Pt6MnCr [P4/mmm], under biaxial strain of +2% in the (110) plane by LDA => magnetization M 0.8 Bohr magnetons per atom
CrHf5N6 [C2/m] by HSE06 (remark: not the ground state) => magnetization M 0.2 Bohr magnetons per atom
VFePd4 [Cmmm] by r2SCAN (remark: doubtful) => magnetization M 0.0 Bohr magnetons per atom
Al2TiLa3O9 [P-3m1], under biaxial strain of -3% in the (11-20) plane by PBEsol => magnetization M 0.0 Bohr magnetons per atom